Crystal & Space group & System & Method & Result \\
\hline
α-quartz SiO2 & P3221 & Er on Si's site & r2SCAN & unpaired electron count excluding 4f shells at charge +2 1; unpaired electron count excluding 4f shells at charge +1 0.0; unpaired electron count excluding 4f shells at charge 0 1; unpaired electron count excluding 4f shells at charge -1 0.0 \\
zirconium orthosilicate & I4$_{1}$/amd & gadolinium incorporated on the silicon sublattice (GdSi) & r2SCAN & unpaired electron count excluding 4f shells at charge +3 0.0; unpaired electron count excluding 4f shells at charge +2 1; unpaired electron count excluding 4f shells at charge 0 1; unpaired electron count excluding 4f shells at charge -1 0.0 \\